crystal; space group; functional; calculated bandgap [eV]
Pd₂NiF₈; C2/m; HSE06; 2.6
Au₃AgBa₈; R3̄m; r²SCAN+rVV10; 0.0